Relaxed structures from a DFT study of the reaction O-SnBr3* + H2O → O-SnBr2(OH)* + HBr (co-reactant's ligand exchange; following O-H* + SnBr4 → O-SnBr3* + HBr; the grafted Sn is bonded to one O of the surface) on α-cristobalite SiO2(101) with 4.9 single silanols per nm²

They can include metastable forms, forms that only their symmetry keeps from distorting, and reference structures, such as a clean host or a free molecule. Many lattices were held, and may come from another functional. Learned potentials proposed many of the starting structures, and made any amorphous part.

A slab (3 Br, 17 H, 65 O, 32 Si and 1 Sn atoms), relaxed in r2SCAN+rVV10 with the first 40 atoms held:
118
Lattice="12.8567 0 0 -2.0524 12.6918 0 0 0 27.5" pbc="T T F"
H 7.08 2.814 6
H 3.353 5.987 6
H -0.375 9.16 6
H 8.755 12.333 6
H 1.73 0.184 6.474
H 10.859 3.357 6.474
H 7.132 6.53 6.474
H 3.405 9.703 6.474
O 5.86 1.102 7.332
O 2.133 4.275 7.332
O 11.262 7.448 7.332
O 7.535 10.621 7.332
Si 6.589 2.542 7.355
Si 2.862 5.715 7.355
Si -0.866 8.888 7.355
Si 8.264 12.061 7.355
Si 2.254 0.295 7.843
O 9.267 0.518 7.773
Si 11.383 3.467 7.843
O 5.539 3.691 7.773
Si 7.656 6.64 7.843
O 1.812 6.864 7.773
Si 3.929 9.813 7.843
O 10.941 10.037 7.773
O 0 2.816 7.898
O 9.129 5.989 7.898
O 5.402 9.162 7.898
O 1.675 12.335 7.898
Si 5.232 0.017 8.345
O 2.383 1.84 8.29
Si 1.505 3.19 8.345
O 11.512 5.013 8.29
Si 10.634 6.363 8.345
O 7.785 8.186 8.29
Si 6.907 9.536 8.345
O 4.058 11.358 8.29
O 7.806 2.577 8.414
O 4.078 5.75 8.414
O 0.351 8.923 8.414
O 9.481 12.096 8.414
Si 10.773 11.24 8.839
Si 9.106 1.718 8.857
O 10.408 2.676 8.864
Si 5.377 4.891 8.856
O 6.681 5.846 8.866
Si 1.65 8.065 8.85
O 2.955 9.019 8.869
O -0.772 12.184 8.87
O 5.277 0.672 9.824
O 1.554 3.828 9.823
O 10.66 7 9.829
O 6.949 10.155 9.832
O 10.495 10.656 10.319
O 8.942 1.134 10.355
O 5.174 4.328 10.357
O 1.445 7.49 10.351
O 0.145 2.131 11.245
O 1.866 11.647 11.206
Si 4.666 0.392 11.29
Si 0.922 3.55 11.274
O 9.274 5.307 11.268
Si 10.026 6.736 11.288
O 5.55 8.497 11.317
Si 6.352 9.907 11.306
O -0.088 4.766 11.619
O 3.619 1.558 11.681
O 9.004 7.925 11.664
O 5.336 11.108 11.655
O -0.262 10.174 11.812
Si -1.736 10.83 11.791
Si 9.456 1.333 11.883
Si 5.699 4.499 11.884
Si 1.975 7.68 11.866
O 7.176 3.875 12.042
O 3.441 7.048 12.05
O 10.933 0.713 12.098
O -1.595 12.377 12.221
O 9.573 2.897 12.263
O 5.804 6.053 12.314
O 2.084 9.234 12.3
Si 1.229 10.611 12.268
O 5.837 0.4 12.404
Si 12.482 1.069 12.364
O 2.088 3.577 12.389
Si 8.707 4.256 12.374
O 11.217 6.764 12.39
Si 4.978 7.433 12.404
O 7.555 9.943 12.391
Si 3.397 2.716 12.797
Si -0.338 5.882 12.755
Si 8.856 9.075 12.801
O 10.2 10.001 12.844
Si 5.108 12.237 12.791
O 8.423 0.557 12.852
O 4.685 3.69 12.852
O 0.91 6.936 12.861
O 1.245 11.332 13.706
O -0.147 1.718 13.839
O 8.802 4.905 13.856
O 5.196 8.013 13.903
H 0.143 8.31 14.098
H 4.92 8.915 14.112
H 0.751 1.657 14.198
O 2.998 2.098 14.243
H 9.679 5.037 14.236
O -0.658 5.203 14.193
H -1.142 9.215 14.2
O 4.896 11.433 14.183
O 8.757 8.475 14.295
H -0.282 4.337 14.386
H 8 7.922 14.514
O -0.298 8.995 14.635
H 3.594 1.5 14.715
H 4.393 11.844 14.899
Sn 1.018 10.694 15.539
Br 2.434 8.781 16.168
Br 2.505 12.57 16.432
Br -1.121 11.379 16.528

A slab (3 Br, 17 H, 65 O, 32 Si and 1 Sn atoms), relaxed in r2SCAN+rVV10 with the first 40 atoms held:
118
Lattice="12.8567 0 0 -2.0524 12.6918 0 0 0 27.5" pbc="T T F"
H 7.08 2.814 6
H 3.353 5.987 6
H -0.375 9.16 6
H 8.755 12.333 6
H 1.73 0.184 6.474
H 10.859 3.357 6.474
H 7.132 6.53 6.474
H 3.405 9.703 6.474
O 5.86 1.102 7.332
O 2.133 4.275 7.332
O 11.262 7.448 7.332
O 7.535 10.621 7.332
Si 6.589 2.542 7.355
Si 2.862 5.715 7.355
Si -0.866 8.888 7.355
Si 8.264 12.061 7.355
Si 2.254 0.294 7.843
O 9.266 0.518 7.774
Si 11.383 3.467 7.843
O 5.539 3.691 7.774
Si 7.656 6.64 7.843
O 1.812 6.864 7.774
Si 3.929 9.813 7.843
O 10.942 10.037 7.774
O 0 2.816 7.898
O 9.129 5.989 7.898
O 5.402 9.162 7.898
O 1.675 12.335 7.898
Si 5.232 0.017 8.345
O 2.383 1.84 8.29
Si 1.505 3.19 8.345
O 11.512 5.013 8.29
Si 10.634 6.363 8.345
O 7.785 8.186 8.29
Si 6.907 9.536 8.345
O 4.058 11.358 8.29
O 7.806 2.577 8.414
O 4.078 5.75 8.414
O 0.351 8.923 8.414
O 9.48 12.096 8.414
Si 9.106 1.719 8.849
Si 10.774 11.237 8.847
O 10.41 2.673 8.867
Si 5.381 4.894 8.851
O 6.682 5.85 8.866
Si 1.651 8.065 8.857
O 2.954 9.02 8.866
O -0.775 12.19 8.87
O 5.257 0.66 9.827
O 1.528 3.788 9.848
O 10.672 7.009 9.822
O 6.92 10.186 9.824
O 8.912 1.128 10.34
O 10.515 10.651 10.326
O 5.211 4.317 10.35
O 1.469 7.489 10.356
O 9.3 5.273 11.22
O 5.529 8.465 11.222
O 1.798 11.638 11.2
Si 4.611 0.373 11.277
O 0.121 2.122 11.333
Si 0.904 3.541 11.313
Si 10.03 6.718 11.268
Si 6.291 9.892 11.277
O 8.969 7.878 11.631
O 3.588 1.567 11.656
O -0.113 4.743 11.663
O 5.251 11.061 11.684
Si 11.076 10.781 11.835
Si 9.437 1.305 11.86
Si 5.736 4.509 11.871
Si 1.971 7.68 11.888
O -0.303 10.145 11.9
O 10.897 0.643 12.053
O 7.211 3.894 12.085
O 3.449 7.067 12.097
O 9.585 2.861 12.261
O 5.833 6.067 12.28
O 2.075 9.239 12.296
Si 1.197 10.599 12.301
O -1.642 12.332 12.282
O 5.792 0.404 12.386
Si 12.435 1.018 12.382
O 2.081 3.556 12.429
Si 8.76 4.247 12.359
O 11.199 6.761 12.385
Si 4.991 7.442 12.368
O 7.47 9.911 12.383
O 8.388 0.538 12.824
Si 3.429 2.729 12.774
O 4.71 3.702 12.822
Si -0.344 5.904 12.774
O 0.946 6.87 12.843
Si 8.769 9.026 12.759
O 10.065 9.989 12.816
Si 5.06 12.244 12.768
O 1.3 11.374 13.701
O 8.968 4.926 13.824
O 5.182 8.15 13.823
O -0.189 1.675 13.862
H 9.872 4.897 14.171
O -0.727 5.236 14.21
H 6.075 8.113 14.195
O 8.4 8.354 14.194
O 3.307 2.081 14.272
O 4.788 11.646 14.266
H 8.844 7.534 14.435
H 4.85 10.691 14.401
H -0.203 4.486 14.51
H 12.646 1.07 14.613
H 2.422 1.816 14.558
H 4.319 0.818 15.088
H 3.422 12.422 15.176
Br -0.56 9.21 15.509
O 4.662 0.065 15.625
Sn 1.108 11.085 15.63
Br 1.64 0.135 16.6
Br 2.904 9.886 16.837

A slab (3 Br, 15 H, 64 O, 32 Si and 1 Sn atoms), relaxed in r2SCAN+rVV10 with the first 40 atoms held:
115
Lattice="12.8567 0 0 -2.0524 12.6918 0 0 0 27.5" pbc="T T F"
H 7.08 2.814 6
H 3.353 5.987 6
H -0.375 9.16 6
H 8.755 12.333 6
H 1.73 0.184 6.474
H 10.859 3.357 6.474
H 7.132 6.53 6.474
H 3.405 9.703 6.474
O 5.86 1.102 7.332
O 2.133 4.275 7.332
O 11.262 7.448 7.332
O 7.535 10.621 7.332
Si 6.589 2.542 7.355
Si 2.862 5.715 7.355
Si -0.866 8.888 7.355
Si 8.264 12.061 7.355
Si 2.254 0.294 7.843
O 9.266 0.518 7.774
Si 11.383 3.467 7.843
O 5.539 3.691 7.774
Si 7.656 6.64 7.843
O 1.812 6.864 7.774
Si 3.929 9.813 7.843
O 10.942 10.037 7.774
O 0 2.816 7.898
O 9.129 5.989 7.898
O 5.402 9.162 7.898
O 1.675 12.335 7.898
Si 5.232 0.017 8.345
O 2.383 1.84 8.29
Si 1.505 3.19 8.345
O 11.512 5.013 8.29
Si 10.634 6.363 8.345
O 7.785 8.186 8.29
Si 6.907 9.536 8.345
O 4.058 11.358 8.29
O 7.806 2.577 8.414
O 4.078 5.75 8.414
O 0.351 8.923 8.414
O 9.48 12.096 8.414
Si 10.775 11.238 8.848
Si 9.107 1.719 8.855
O 10.409 2.676 8.866
Si 5.379 4.893 8.852
O 6.681 5.848 8.866
Si 1.652 8.065 8.855
O 2.953 9.022 8.867
O -0.773 12.188 8.869
O 5.248 0.647 9.835
O 1.527 3.826 9.826
O 10.667 7.007 9.822
O 6.932 10.182 9.822
O 10.523 10.66 10.334
O 8.927 1.149 10.356
O 5.191 4.318 10.352
O 1.471 7.491 10.358
O 0.101 2.132 11.245
O 9.226 5.314 11.216
O 5.468 8.509 11.216
O 1.742 11.686 11.245
Si 4.603 0.401 11.294
Si 0.864 3.561 11.268
Si 9.995 6.74 11.258
Si 6.259 9.925 11.26
O -0.165 4.76 11.609
O 8.959 7.93 11.597
O 5.244 11.127 11.609
O 3.595 1.613 11.654
Si 9.404 1.347 11.894
Si 5.679 4.534 11.882
Si 1.934 7.693 11.899
Si 11.038 10.833 11.856
O -0.349 10.182 11.992
O 10.878 0.736 12.138
O 7.15 3.923 12.128
O 3.412 7.103 12.162
O 9.525 2.912 12.282
O 5.793 6.101 12.254
O 2.023 9.258 12.294
Si 1.167 10.627 12.327
O -1.668 12.389 12.267
O 5.764 0.399 12.418
Si 12.43 1.091 12.381
O 2.027 3.598 12.391
Si 8.698 4.294 12.369
O 11.152 6.763 12.39
Si 4.965 7.48 12.37
O 7.421 9.925 12.387
Si -0.388 5.892 12.748
Si 8.735 9.054 12.744
O 8.349 0.569 12.835
Si 3.359 2.763 12.773
O 4.633 3.757 12.841
O 0.885 6.887 12.835
O 10.011 10.045 12.829
Si 5.043 12.237 12.78
O -0.189 1.77 13.845
O 8.92 5.009 13.821
O 5.219 8.176 13.824
O 1.296 11.352 13.768
H 6.137 8.167 14.136
H 0.719 1.729 14.182
O 2.987 2.129 14.223
H 9.824 4.96 14.165
O -0.743 5.181 14.171
O 8.391 8.33 14.164
O 4.828 11.52 14.216
H -0.363 4.31 14.337
H 8.722 7.431 14.289
H 4.923 10.56 14.256
H 3.608 1.54 14.669
Sn 1.235 10.756 15.616
Br 2.679 8.822 15.953
Br -1.108 10.239 16.089
Br 4.053 0.036 16.858

A slab (3 Br, 15 H, 64 O, 32 Si and 1 Sn atoms), relaxed in r2SCAN+rVV10 with the first 40 atoms held:
115
Lattice="12.8567 0 0 -2.0524 12.6918 0 0 0 27.5" pbc="T T F"
H 7.08 2.814 6
H 3.353 5.987 6
H -0.375 9.16 6
H 8.755 12.333 6
H 1.73 0.184 6.474
H 10.859 3.357 6.474
H 7.132 6.53 6.474
H 3.405 9.703 6.474
O 5.86 1.102 7.332
O 2.133 4.275 7.332
O 11.262 7.448 7.332
O 7.535 10.621 7.332
Si 6.589 2.542 7.355
Si 2.862 5.715 7.355
Si -0.866 8.888 7.355
Si 8.264 12.061 7.355
Si 2.254 0.294 7.843
O 9.266 0.518 7.774
Si 11.383 3.467 7.843
O 5.539 3.691 7.774
Si 7.656 6.64 7.843
O 1.812 6.864 7.774
Si 3.929 9.813 7.843
O 10.942 10.037 7.774
O 0 2.816 7.898
O 9.129 5.989 7.898
O 5.402 9.162 7.898
O 1.675 12.335 7.898
Si 5.232 0.017 8.345
O 2.383 1.84 8.29
Si 1.505 3.19 8.345
O 11.512 5.013 8.29
Si 10.634 6.363 8.345
O 7.785 8.186 8.29
Si 6.907 9.536 8.345
O 4.058 11.358 8.29
O 7.806 2.577 8.414
O 4.078 5.75 8.414
O 0.351 8.923 8.414
O 9.48 12.096 8.414
Si 9.104 1.72 8.85
Si 10.774 11.238 8.847
O 10.411 2.671 8.867
Si 5.381 4.894 8.852
O 6.682 5.85 8.865
Si 1.651 8.066 8.853
O 2.954 9.021 8.868
O -0.774 12.188 8.871
O 5.236 0.628 9.843
O 1.534 3.797 9.841
O 10.688 7.013 9.818
O 6.948 10.18 9.822
O 8.892 1.148 10.343
O 10.515 10.659 10.332
O 5.209 4.326 10.354
O 1.457 7.494 10.353
O 9.309 5.263 11.192
O 5.513 8.485 11.21
Si 4.633 0.38 11.323
O 0.161 2.098 11.314
Si 0.927 3.528 11.309
Si 10.039 6.707 11.256
Si 6.296 9.903 11.268
O 1.777 11.658 11.305
O 8.975 7.865 11.612
O 5.278 11.096 11.632
O 3.625 1.584 11.704
O -0.121 4.711 11.656
Si 11.05 10.781 11.849
Si 9.425 1.315 11.862
Si 5.73 4.531 11.876
Si 1.962 7.665 11.883
O -0.33 10.139 11.942
O 10.894 0.655 12.006
O 7.207 3.915 12.082
O 3.444 7.064 12.078
O 9.58 2.871 12.28
Si 8.756 4.258 12.345
O 5.845 6.096 12.267
O 2.048 9.22 12.323
Si 1.173 10.58 12.344
O -1.668 12.325 12.323
O 5.821 0.371 12.414
Si 12.421 1.027 12.366
O 2.097 3.568 12.418
O 11.203 6.741 12.38
Si 4.982 7.457 12.351
O 7.465 9.886 12.386
O 8.403 0.546 12.84
Si 3.443 2.749 12.824
O 4.702 3.758 12.842
Si -0.344 5.872 12.762
O 0.944 6.844 12.836
Si 8.76 8.994 12.754
O 10.048 9.975 12.831
Si 5.095 12.217 12.795
O -0.254 1.719 13.836
O 8.967 4.987 13.793
O 5.134 8.167 13.812
O 1.225 11.262 13.814
H 9.867 4.939 14.15
O -0.717 5.209 14.206
H 8.672 7.339 14.25
H 6.028 8.19 14.181
O 8.43 8.272 14.175
O 4.967 11.522 14.248
O 3.325 2.167 14.326
H 4.749 10.583 14.273
H 2.589 1.582 14.53
H -0.237 4.411 14.455
H 12.501 1.142 14.6
Br -0.673 8.688 15.516
Sn 0.719 10.692 15.598
Br -0.576 12.602 16.476
Br 2.745 10.35 16.904

A slab (2 Br, 16 H, 65 O, 32 Si and 1 Sn atoms), relaxed in r2SCAN+rVV10 with the first 40 atoms held:
116
Lattice="12.8567 0 0 -2.0524 12.6918 0 0 0 27.5" pbc="T T F"
H 7.08 2.814 6
H 3.353 5.987 6
H -0.375 9.16 6
H 8.755 12.333 6
H 1.73 0.184 6.474
H 10.859 3.357 6.474
H 7.132 6.53 6.474
H 3.405 9.703 6.474
O 5.86 1.102 7.332
O 2.133 4.275 7.332
O 11.262 7.448 7.332
O 7.535 10.621 7.332
Si 6.589 2.542 7.355
Si 2.862 5.715 7.355
Si -0.866 8.888 7.355
Si 8.264 12.061 7.355
Si 2.254 0.295 7.843
O 9.267 0.518 7.773
Si 11.383 3.467 7.843
O 5.539 3.691 7.773
Si 7.656 6.64 7.843
O 1.812 6.864 7.773
Si 3.929 9.813 7.843
O 10.941 10.037 7.773
O 0 2.816 7.898
O 9.129 5.989 7.898
O 5.402 9.162 7.898
O 1.675 12.335 7.898
Si 5.232 0.017 8.345
O 2.383 1.84 8.29
Si 1.505 3.19 8.345
O 11.512 5.013 8.29
Si 10.634 6.363 8.345
O 7.785 8.186 8.29
Si 6.907 9.536 8.345
O 4.058 11.358 8.29
O 7.806 2.577 8.414
O 4.078 5.75 8.414
O 0.351 8.923 8.414
O 9.481 12.096 8.414
Si 10.773 11.237 8.847
Si 9.108 1.72 8.851
O 10.409 2.676 8.865
Si 5.38 4.893 8.851
O 6.681 5.85 8.865
Si 1.652 8.066 8.857
O 2.955 9.022 8.866
O -0.773 12.184 8.869
O 5.243 0.646 9.834
O 1.54 3.815 9.832
O 10.678 7.01 9.82
O 6.926 10.182 9.825
O 5.199 4.313 10.348
O 10.494 10.654 10.326
O 8.933 1.143 10.352
O 1.473 7.497 10.361
O 9.253 5.297 11.201
O 5.504 8.491 11.233
Si 4.604 0.392 11.294
O 0.144 2.101 11.251
Si 0.898 3.536 11.282
Si 10.018 6.724 11.257
Si 6.288 9.906 11.276
O 1.787 11.655 11.265
O -0.142 4.727 11.624
O 8.974 7.905 11.607
O 3.592 1.591 11.67
O 5.263 11.095 11.661
Si 11.057 10.799 11.834
Si 9.443 1.343 11.878
Si 5.7 4.516 11.876
Si 1.949 7.682 11.901
O -0.329 10.142 11.889
O 10.909 0.717 12.109
O 7.177 3.906 12.102
O 3.431 7.088 12.134
O 9.559 2.903 12.275
O 5.815 6.081 12.261
O 2.041 9.24 12.324
Si 1.16 10.595 12.324
O -1.642 12.35 12.261
O 5.793 0.42 12.395
Si 12.464 1.055 12.376
O 2.053 3.571 12.412
Si 8.722 4.281 12.354
O 11.177 6.74 12.384
Si 4.98 7.457 12.375
O 7.463 9.921 12.388
O 8.391 0.563 12.828
Si 3.388 2.739 12.805
O 4.666 3.732 12.836
Si -0.365 5.87 12.752
O 0.912 6.86 12.835
Si 8.765 9.032 12.751
O 10.056 10.005 12.833
Si 5.066 12.264 12.758
O -0.177 1.718 13.848
O 8.937 4.996 13.806
O 5.211 8.145 13.836
O 1.13 11.305 13.762
H 0.708 1.629 14.231
H 9.837 4.943 14.16
O -0.73 5.175 14.18
H 6.12 8.111 14.169
O 8.406 8.312 14.168
O 4.778 11.637 14.241
O 3.081 2.112 14.262
H 8.732 7.411 14.294
H -0.316 4.327 14.378
H 5.014 10.715 14.403
H 3.79 1.651 14.755
H 5.664 0.222 15.34
Sn 1.68 11.466 15.605
O 4.78 0.429 15.688
Br 2.872 9.454 16.307
Br -0.364 11.909 16.853

A slab (2 Br, 16 H, 65 O, 32 Si and 1 Sn atoms), relaxed in r2SCAN+rVV10 with the first 40 atoms held:
116
Lattice="12.8567 0 0 -2.0524 12.6918 0 0 0 27.5" pbc="T T F"
H 7.08 2.814 6
H 3.353 5.987 6
H -0.375 9.16 6
H 8.755 12.333 6
H 1.73 0.184 6.474
H 10.859 3.357 6.474
H 7.132 6.53 6.474
H 3.405 9.703 6.474
O 5.86 1.102 7.332
O 2.133 4.275 7.332
O 11.262 7.448 7.332
O 7.535 10.621 7.332
Si 6.589 2.542 7.355
Si 2.862 5.715 7.355
Si -0.866 8.888 7.355
Si 8.264 12.061 7.355
Si 2.254 0.295 7.843
O 9.267 0.518 7.773
Si 11.383 3.467 7.843
O 5.539 3.691 7.773
Si 7.656 6.64 7.843
O 1.812 6.864 7.773
Si 3.929 9.813 7.843
O 10.941 10.037 7.773
O 0 2.816 7.898
O 9.129 5.989 7.898
O 5.402 9.162 7.898
O 1.675 12.335 7.898
Si 5.232 0.017 8.345
O 2.383 1.84 8.29
Si 1.505 3.19 8.345
O 11.512 5.013 8.29
Si 10.634 6.363 8.345
O 7.785 8.186 8.29
Si 6.907 9.536 8.345
O 4.058 11.358 8.29
O 7.806 2.577 8.414
O 4.078 5.75 8.414
O 0.351 8.923 8.414
O 9.481 12.096 8.414
Si 9.11 1.722 8.849
Si 1.649 8.067 8.849
Si 10.774 11.237 8.85
O 10.409 2.679 8.862
Si 5.379 4.891 8.851
O 6.679 5.85 8.866
O 2.956 9.018 8.87
O -0.772 12.185 8.868
O 5.261 0.619 9.847
O 1.542 3.834 9.822
O 10.688 7.015 9.817
O 6.897 10.159 9.838
O 8.949 1.146 10.344
O 5.193 4.302 10.345
O 1.435 7.493 10.346
O 10.515 10.662 10.336
O 0.189 2.068 11.214
O 9.225 5.321 11.176
Si 10.017 6.731 11.249
Si 4.647 0.351 11.316
Si 0.904 3.52 11.265
O 5.502 8.508 11.328
Si 6.291 9.929 11.317
O 1.815 11.617 11.285
O -0.168 4.674 11.628
O 8.993 7.922 11.601
O 3.61 1.544 11.669
O 5.293 11.128 11.718
Si 11.07 10.801 11.848
Si 9.462 1.372 11.865
Si 5.705 4.489 11.871
Si 1.928 7.626 11.878
O -0.314 10.144 11.918
O 10.928 0.737 12.096
O 7.185 3.888 12.086
O 3.411 7.019 12.057
O 9.604 2.942 12.231
Si 8.726 4.29 12.33
O 5.81 6.056 12.258
Si 1.186 10.562 12.337
O -1.629 12.349 12.287
O 5.797 0.372 12.447
Si 12.482 1.06 12.363
O 2.077 3.572 12.378
O 11.176 6.713 12.379
Si 4.941 7.408 12.372
O 2.03 9.172 12.361
O 7.492 9.927 12.398
Si -0.383 5.823 12.75
O 8.401 0.645 12.82
Si 3.39 2.713 12.77
O 4.675 3.694 12.833
O 0.913 6.79 12.818
Si 8.784 9.032 12.764
O 10.079 10.003 12.847
Si 5.12 12.289 12.854
O -0.149 1.771 13.814
O 8.929 5.01 13.782
O 1.257 11.23 13.812
O 5.014 7.996 13.899
H 0.753 1.722 14.166
O 3.008 2.086 14.224
H 9.82 4.94 14.155
O -0.742 5.134 14.182
O 8.45 8.291 14.173
H -0.4 4.245 14.337
H 8.715 7.366 14.253
H 5.896 8.174 14.255
O 5.087 11.746 14.356
H 3.575 1.406 14.603
H 4.53 11.013 14.685
H 3.799 9.004 14.868
O 3.562 9.786 15.406
Sn 1.686 10.314 15.488
Br 0.13 8.476 15.865
Br 1.59 12.121 17.121

A slab (2 Br, 16 H, 65 O, 32 Si and 1 Sn atoms), relaxed in r2SCAN+rVV10 with the first 40 atoms held:
116
Lattice="12.8567 0 0 -2.0524 12.6918 0 0 0 27.5" pbc="T T F"
H 7.08 2.814 6
H 3.353 5.987 6
H -0.375 9.16 6
H 8.755 12.333 6
H 1.73 0.184 6.474
H 10.859 3.357 6.474
H 7.132 6.53 6.474
H 3.405 9.703 6.474
O 5.86 1.102 7.332
O 2.133 4.275 7.332
O 11.262 7.448 7.332
O 7.535 10.621 7.332
Si 6.589 2.542 7.355
Si 2.862 5.715 7.355
Si -0.866 8.888 7.355
Si 8.264 12.061 7.355
Si 2.254 0.295 7.843
O 9.267 0.518 7.773
Si 11.383 3.467 7.843
O 5.539 3.691 7.773
Si 7.656 6.64 7.843
O 1.812 6.864 7.773
Si 3.929 9.813 7.843
O 10.941 10.037 7.773
O 0 2.816 7.898
O 9.129 5.989 7.898
O 5.402 9.162 7.898
O 1.675 12.335 7.898
Si 5.232 0.017 8.345
O 2.383 1.84 8.29
Si 1.505 3.19 8.345
O 11.512 5.013 8.29
Si 10.634 6.363 8.345
O 7.785 8.186 8.29
Si 6.907 9.536 8.345
O 4.058 11.358 8.29
O 7.806 2.577 8.414
O 4.078 5.75 8.414
O 0.351 8.923 8.414
O 9.481 12.096 8.414
Si 9.11 1.722 8.844
Si 1.65 8.065 8.85
Si 10.776 11.238 8.847
O 10.409 2.679 8.864
Si 5.377 4.89 8.852
O 6.679 5.847 8.865
O 2.953 9.022 8.869
O -0.771 12.187 8.867
O 5.27 0.633 9.843
O 1.55 3.849 9.815
O 10.655 7.011 9.824
O 6.904 10.154 9.839
O 8.96 1.129 10.339
O 5.18 4.28 10.334
O 1.448 7.48 10.342
O 10.533 10.663 10.335
O 0.197 2.105 11.208
Si 4.648 0.362 11.305
Si 0.919 3.553 11.264
O 9.229 5.358 11.262
Si 10.024 6.767 11.288
Si 6.319 9.907 11.323
O 1.839 11.623 11.273
O 5.523 8.502 11.354
O -0.144 4.707 11.636
O 3.618 1.545 11.683
O 9.022 7.971 11.665
O 5.308 11.119 11.706
Si 9.511 1.381 11.84
Si -1.742 10.827 11.834
Si 5.723 4.47 11.851
Si 1.975 7.619 11.865
O -0.278 10.15 11.905
O 7.193 3.826 12.022
O 3.452 7.002 12.031
O 10.968 0.734 12.083
O 9.631 2.945 12.193
O 5.854 6.033 12.216
O -1.562 12.383 12.237
Si 12.522 1.075 12.347
Si 8.712 4.27 12.349
O 2.082 9.176 12.313
Si 1.226 10.551 12.319
O 5.819 0.379 12.431
O 2.098 3.591 12.37
O 11.217 6.752 12.38
Si 4.983 7.38 12.403
O 7.519 9.964 12.4
O 8.458 0.635 12.818
Si 3.401 2.727 12.774
O 4.7 3.686 12.834
Si -0.35 5.858 12.761
O 0.953 6.817 12.825
Si 8.831 9.105 12.814
Si 5.152 12.318 12.772
O 10.121 10.08 12.859
O -0.12 1.758 13.812
O 1.309 11.211 13.799
O 8.79 4.868 13.851
O 5.214 7.864 13.923
H 0.786 1.735 14.155
O 3.003 2.104 14.226
H 9.66 5.101 14.199
O -0.689 5.179 14.2
H -0.389 4.274 14.34
O 8.656 8.485 14.294
O 5.031 11.736 14.308
H 4.548 8.4 14.4
H 7.83 8.019 14.472
H 3.557 1.42 14.617
H 5.801 11.924 14.855
H 4.202 10.377 14.954
O 3.641 9.632 15.272
Sn 1.823 10.323 15.464
Br 0.326 8.487 15.997
Br 1.767 12.211 17.029

A slab (2 Br, 16 H, 65 O, 32 Si and 1 Sn atoms), relaxed in r2SCAN+rVV10 with the first 40 atoms held:
116
Lattice="12.8567 0 0 -2.0524 12.6918 0 0 0 27.5" pbc="T T F"
H 7.08 2.814 6
H 3.353 5.987 6
H -0.375 9.16 6
H 8.755 12.333 6
H 1.73 0.184 6.474
H 10.859 3.357 6.474
H 7.132 6.53 6.474
H 3.405 9.703 6.474
O 5.86 1.102 7.332
O 2.133 4.275 7.332
O 11.262 7.448 7.332
O 7.535 10.621 7.332
Si 6.589 2.542 7.355
Si 2.862 5.715 7.355
Si -0.866 8.888 7.355
Si 8.264 12.061 7.355
Si 2.254 0.294 7.843
O 9.266 0.518 7.774
Si 11.383 3.467 7.843
O 5.539 3.691 7.774
Si 7.656 6.64 7.843
O 1.812 6.864 7.774
Si 3.929 9.813 7.843
O 10.942 10.037 7.774
O 0 2.816 7.898
O 9.129 5.989 7.898
O 5.402 9.162 7.898
O 1.675 12.335 7.898
Si 5.232 0.017 8.345
O 2.383 1.84 8.29
Si 1.505 3.19 8.345
O 11.512 5.013 8.29
Si 10.634 6.363 8.345
O 7.785 8.186 8.29
Si 6.907 9.536 8.345
O 4.058 11.358 8.29
O 7.806 2.577 8.414
O 4.078 5.75 8.414
O 0.351 8.923 8.414
O 9.48 12.096 8.414
Si 10.773 11.237 8.847
Si 9.108 1.72 8.852
O 10.409 2.676 8.866
Si 5.38 4.893 8.852
O 6.681 5.85 8.866
Si 1.652 8.066 8.857
O 2.955 9.023 8.867
O -0.773 12.185 8.87
O 5.243 0.647 9.834
O 1.538 3.815 9.832
O 10.674 7.01 9.82
O 6.924 10.183 9.824
O 8.934 1.138 10.35
O 5.201 4.308 10.347
O 10.496 10.653 10.325
O 1.477 7.498 10.361
O 9.247 5.305 11.21
O 5.505 8.494 11.238
Si 4.601 0.397 11.293
O 0.137 2.11 11.257
Si 0.895 3.543 11.284
Si 10.014 6.73 11.259
Si 6.286 9.911 11.276
O 1.785 11.66 11.269
O -0.14 4.738 11.625
O 8.975 7.915 11.61
O 3.589 1.596 11.665
O 5.261 11.1 11.661
Si 11.061 10.803 11.832
Si 9.445 1.341 11.875
Si 5.702 4.513 11.875
Si 1.954 7.686 11.901
O -0.327 10.142 11.889
O 10.91 0.713 12.111
O 7.177 3.901 12.106
O 3.435 7.09 12.139
O 9.562 2.903 12.263
O 5.818 6.078 12.252
O 2.046 9.245 12.32
Si 1.161 10.597 12.326
O -1.635 12.355 12.251
O 5.791 0.429 12.395
Si 12.464 1.056 12.378
O 2.052 3.577 12.413
Si 8.723 4.278 12.358
O 11.176 6.749 12.385
Si 4.985 7.455 12.378
O 7.462 9.933 12.387
O 8.391 0.565 12.827
Si 3.385 2.742 12.803
O 4.666 3.733 12.835
Si -0.365 5.881 12.752
O 0.913 6.869 12.835
Si 8.765 9.045 12.751
O 10.058 10.014 12.833
Si 5.063 12.271 12.757
O 8.94 4.979 13.815
O 5.225 8.131 13.842
O 1.127 11.301 13.767
O -0.178 1.705 13.855
H 0.71 1.627 14.232
H 9.843 4.929 14.163
O -0.734 5.194 14.183
H 6.138 8.102 14.164
O 8.398 8.335 14.172
O 4.762 11.649 14.24
O 3.078 2.111 14.259
H 8.763 7.457 14.333
H -0.284 4.373 14.414
H 5.064 10.754 14.436
H 3.784 1.643 14.751
H 5.659 0.232 15.331
Sn 1.69 11.456 15.607
O 4.775 0.43 15.684
Br 2.89 9.45 16.309
Br -0.341 11.885 16.882
